First-principles data

DFT (r2SCAN) predicts that a 2D sheet of ordered W$_{0.5}$Mo$_{0.5}$Te$_{2}$ (biaxially strained in plane by +0.5%) has a theoretical energy band gap of 1.21 eV.
GW (G0W0 from PBE) gives SnC$_{3}$O$_{8}$ [C2, monoclinic] a theoretical energy band gap of 5.27 eV.